Task: estimate the GGA-PBEsol result for the (001) surface plane of ordered Hf0.5Ti0.5O2 (space group C2/m, #12) (d_slab = 14.4 Å).
Answer: surface formation energy 1.47 J/m2

Task: estimate the r²SCAN result for the (100) surface plane of TaMoC2 (space group Imm2, #44) (d_slab = 7.4 Å).
Answer: workfunction 4.07 eV

Task: estimate the PBE+D3(BJ) result for a neutral Se-on-Mo antisite defect (Se_Mo) (site 1 of 4) in ordered MoS0.25Se1.75 (space group Pm, #6) (24-atom supercell).
Answer: average outward breathing displacement of the defect's nearest neighbours 0.093 Å and maximum host-atom displacement 0.200 Å

Q: What does GGA-PBEsol give for a neutral O vacancy (site 6 of 6) in Hf3ZrO8 (space group Pmm2) (24-atom cell)?
A: The calculated largest spacing between adjacent energy levels near the Fermi level is 2.431 eV and the calculated gap between the highest occupied and lowest unoccupied levels is 0.900 eV.

Task: estimate the PW91 result for the (010) surface plane of In2Ga (space group Fmmm, #69) (d_slab = 4.8 Å) (remark: doubtful).
Answer: DOS within ~0.2 eV of EF 0.642 states/eV per atom

Task: estimate the GGA-PBE result for a nanosheet of ordered BiCl1.5I1.5 (remark: doubtful).
Answer: VBM depth below vacuum 6.76 eV

Task: estimate the GGA-PBEsol result for the (11-20) surface plane of CuPt-type GaAs0.5Sb0.5 (d_slab = 8.3 Å).
Answer: mean NN distance 2.502 Å, z_max − z_min of the slab's atomic positions 7.185 Å and minimum interatomic distance 2.448 Å

Task: estimate the GGA-PBEsol result for the (10-10) surface of TiS (space group P63/mmc) (8.3 Å film).
Answer: surface formation energy 1.36 J/m2